{"formula": "clean NiSi(010) (Pnma setting, b the shortest axis)", "case": "surface Ni atom (bonded to 4 Si, and to N and Co of the adsorbate; level with the adsorbate-free surface's top heavy atom) beside intact adsorbed Co(CO)3(NO), coverage 0.89 per nm²", "xc": "PBEsol ΔSCF on r2SCAN+rVV10 geometries", "remark": "its lab check passed, but had no case like this; the thin slab distorts; the surface is metastable, as it has a lower form; partly dissociated, with a bond stretched by over 18%; a bond of the surface opens", "Ni 2p3/2 chemical shift referenced to the substrate's own Ni 2p3/2 line [eV]": -0.59}